DFT results

- Sc<sub>4</sub>AuC<sub>2</sub>Bi (space group P-6m2, no. 187): r²SCAN shear modulus 52.5 GPa, Young's modulus 135 GPa, Poisson ratio 0.28, density 7.11 g/cm³, hydrostatic bulk modulus 102 GPa, universal anisotropy index 0.08
- Rh<sub>5</sub>Sc<sub>6</sub>Ge (space group Immm, no. 71): r²SCAN shear modulus 50.8 GPa, Young's modulus 136 GPa, Poisson ratio 0.34, density 7.00 g/cm³, hydrostatic bulk modulus 137 GPa, universal anisotropy index 0.04
- GePN<sub>3</sub> (space group P2<sub>1</sub>, no. 4): r²SCAN shear modulus 94.5 GPa, Young's modulus 225 GPa, Poisson ratio 0.19, density 4.05 g/cm³, hydrostatic bulk modulus 117 GPa, universal anisotropy index 0.61
- Sn<sub>5</sub>Zn<sub>2</sub>Hg<sub>3</sub>Cu<sub>10</sub>S<sub>20</sub> (space group C2, no. 5): r²SCAN shear modulus 27.2 GPa, Young's modulus 72.7 GPa, Poisson ratio 0.34, density 5.22 g/cm³, hydrostatic bulk modulus 73.6 GPa, universal anisotropy index 0.91
- Zr3NiIr2Zn2In (space group Amm2): r²SCAN shear modulus 55.6 GPa, Young's modulus 149 GPa, Poisson ratio 0.34, density 10.3 g/cm³, hydrostatic bulk modulus 152 GPa, universal anisotropy index 1.2
- In<sub>3</sub>Y<sub>9</sub>N<sub>2</sub> (space group P-3m1, no. 164): r²SCAN shear modulus 43.8 GPa, Young's modulus 109 GPa, Poisson ratio 0.25, density 5.71 g/cm³, hydrostatic bulk modulus 71.5 GPa, universal anisotropy index 0.19
- AgBSe<sub>2</sub> (space group Pna2<sub>1</sub>, no. 33): r²SCAN shear modulus 25.1 GPa, Young's modulus 68.2 GPa, Poisson ratio 0.36, density 5.94 g/cm³, hydrostatic bulk modulus 78.4 GPa, universal anisotropy index 0.14
- Zn<sub>2</sub>AgY<sub>3</sub> (space group P4/mmm, no. 123): r²SCAN shear modulus 33.9 GPa, Young's modulus 87.1 GPa, Poisson ratio 0.28, density 6.08 g/cm³, hydrostatic bulk modulus 66.9 GPa, universal anisotropy index 0.38
- Au<sub>5</sub>MgY<sub>4</sub> (space group P4/mmm, no. 123): r²SCAN shear modulus 33.2 GPa, Young's modulus 88.8 GPa, Poisson ratio 0.34, density 10.3 g/cm³, hydrostatic bulk modulus 91.4 GPa, universal anisotropy index 0.06
- Al<sub>4</sub>AuYGe<sub>2</sub> (space group R-3m, no. 166): r²SCAN shear modulus 55.0 GPa, Young's modulus 137 GPa, Poisson ratio 0.25, density 5.66 g/cm³, hydrostatic bulk modulus 91.6 GPa, universal anisotropy index 0.23
- Fe<sub>2</sub>SrAsN (space group Cmcm, no. 63): r²SCAN shear modulus 68.3 GPa, Young's modulus 166 GPa, Poisson ratio 0.21, density 6.15 g/cm³, hydrostatic bulk modulus 96.4 GPa, universal anisotropy index 0.30
- AgMgC<sub>2</sub>O<sub>6</sub> (space group P-1, no. 2): r²SCAN shear modulus 44.2 GPa, Young's modulus 115 GPa, Poisson ratio 0.30, density 4.04 g/cm³, hydrostatic bulk modulus 84.8 GPa, universal anisotropy index 1.3
- Ag<sub>2</sub>BeGeSe<sub>4</sub> (space group I-4, #82): r²SCAN shear modulus 18.5 GPa, Young's modulus 50.2 GPa, Poisson ratio 0.36, density 5.53 g/cm³, hydrostatic bulk modulus 58.9 GPa, universal anisotropy index 0.61
- Cs8Ni3O8 (space group C2/m): r2SCAN+U+rVV10 shear modulus 7.6 GPa, Young's modulus 20.5 GPa, Poisson ratio 0.35, density 4.65 g/cm³, hydrostatic bulk modulus 21.8 GPa, universal anisotropy index 1.6
- RbGaH2 (space group Pnma): r²SCAN shear modulus 11.9 GPa, Young's modulus 29.2 GPa, Poisson ratio 0.23, density 3.29 g/cm³, hydrostatic bulk modulus 16.6 GPa, universal anisotropy index 1.4
- AgPd<sub>2</sub>MgSc<sub>4</sub> (space group R-3m, no. 166): r²SCAN shear modulus 26.5 GPa, Young's modulus 72.4 GPa, Poisson ratio 0.37, density 5.62 g/cm³, hydrostatic bulk modulus 91.1 GPa, universal anisotropy index 0.06
- NbPd2Pt2 (space group C2/m): r²SCAN shear modulus 84.7 GPa, Young's modulus 227 GPa, Poisson ratio 0.34, density 15 g/cm³, hydrostatic bulk modulus 234 GPa, universal anisotropy index 0.71
- Ag<sub>2</sub>GeS<sub>3</sub> (space group Cc, no. 9): r²SCAN shear modulus 13.9 GPa, Young's modulus 38.4 GPa, Poisson ratio 0.38, density 4.79 g/cm³, hydrostatic bulk modulus 54.5 GPa, universal anisotropy index 1.5; vs experiment: Ag2GeS3 (orthorhombic, Cmc21): density 4.82 g/cm³ (experimental)
- GaIn<sub>2</sub>Ti<sub>5</sub> (space group I4/mmm, no. 139): r²SCAN shear modulus 57.2 GPa, Young's modulus 146 GPa, Poisson ratio 0.27, density 6.28 g/cm³, hydrostatic bulk modulus 106 GPa, universal anisotropy index 1.9
- Rh<sub>3</sub>NiSc<sub>2</sub> (space group R-3m, no. 166): r²SCAN shear modulus 74.4 GPa, Young's modulus 196 GPa, Poisson ratio 0.32, density 8.19 g/cm³, hydrostatic bulk modulus 181 GPa, universal anisotropy index 0.42
- AlAgSc (space group P6<sub>3</sub>/mmc, no. 194): r²SCAN shear modulus 52.5 GPa, Young's modulus 132 GPa, Poisson ratio 0.26, density 5.32 g/cm³, hydrostatic bulk modulus 86.8 GPa, universal anisotropy index 0.29
- Te<sub>3</sub>Se (space group C2/m, no. 12): r2SCAN+rVV10 shear modulus 8.6 GPa, Young's modulus 24.6 GPa, Poisson ratio 0.42, density 6.48 g/cm³, hydrostatic bulk modulus 45.0 GPa, universal anisotropy index 16
- Rh<sub>3</sub>MnSr<sub>2</sub>As<sub>4</sub> (space group P-4m2, no. 115): r²SCAN shear modulus 37.7 GPa, Young's modulus 100 GPa, Poisson ratio 0.33, density 7.25 g/cm³, hydrostatic bulk modulus 100 GPa, universal anisotropy index 0.45
- YScAs<sub>2</sub>O<sub>8</sub> (space group I-4m2, no. 119): r²SCAN shear modulus 66.4 GPa, Young's modulus 173 GPa, Poisson ratio 0.30, density 4.62 g/cm³, hydrostatic bulk modulus 144 GPa, universal anisotropy index 1.5
- Ca2Pt4AgGa3 (space group P-4m2): r²SCAN shear modulus 29.5 GPa, Young's modulus 81.5 GPa, Poisson ratio 0.38, density 10.4 g/cm³, hydrostatic bulk modulus 115 GPa, universal anisotropy index 0.49
- C<sub>5</sub>H<sub>9</sub>Cl<sub>5</sub>MoNO<sub>2</sub> (space group P2<sub>1</sub>, no. 4): r2SCAN+rVV10 shear modulus 7.1 GPa, Young's modulus 18.1 GPa, Poisson ratio 0.28, density 2.17 g/cm³, hydrostatic bulk modulus 13.2 GPa, universal anisotropy index 0.64
- YFeRh4Ga2 (space group P4/mmm): r²SCAN shear modulus 68.3 GPa, Young's modulus 182 GPa, Poisson ratio 0.33, density 9.69 g/cm³, hydrostatic bulk modulus 177 GPa, universal anisotropy index 0.29
- Cr<sub>2</sub>PtO<sub>6</sub> (space group Pnnm, no. 58): r2SCAN+U shear modulus 85.4 GPa, Young's modulus 219 GPa, Poisson ratio 0.28, density 6.98 g/cm³, hydrostatic bulk modulus 154 GPa, universal anisotropy index 0.97
- Ni<sub>6</sub>FeCr (space group P4/mmm, no. 123): r²SCAN shear modulus 99.8 GPa, Young's modulus 256 GPa, Poisson ratio 0.28, density 8.70 g/cm³, hydrostatic bulk modulus 195 GPa, universal anisotropy index 1.3
- CrNb<sub>2</sub>Si<sub>6</sub> (space group C222, no. 21): r²SCAN shear modulus 148 GPa, Young's modulus 344 GPa, Poisson ratio 0.16, density 5.44 g/cm³, hydrostatic bulk modulus 169 GPa, universal anisotropy index 0.06
- Zn<sub>4</sub>PtIrSi<sub>2</sub> (space group P-6m2, no. 187): r²SCAN shear modulus 61.5 GPa, Young's modulus 163 GPa, Poisson ratio 0.33, density 9.87 g/cm³, hydrostatic bulk modulus 156 GPa, universal anisotropy index 0.98
- Sn<sub>5</sub>Ni<sub>5</sub>TaTi<sub>4</sub> (space group R3m, no. 160): r²SCAN shear modulus 77.3 GPa, Young's modulus 196 GPa, Poisson ratio 0.27, density 8.08 g/cm³, hydrostatic bulk modulus 142 GPa, universal anisotropy index 0.02